DFT results

* 3C-SiC, O_C–V_C pair, 3C polytype, charge state +1, S = 1/2, approximately Cs symmetry: PBEsol on HSE06 geometries net spin on all the C atoms 0.37 electrons, net spin on all the O atoms 0.00 electrons, net spin on all the Si atoms 0.63 electrons